compound & method & log10 of the gate leakage in A/cm² \\
\hline
threefold-coordinated F in 2 nm HfO$_2$ on 1.43 nm SiO$_2$ with a −0.2 V dipole & HSE06 trap levels in a multiphonon trap-assisted tunnelling and Tsu-Esaki device model & -3.11 \\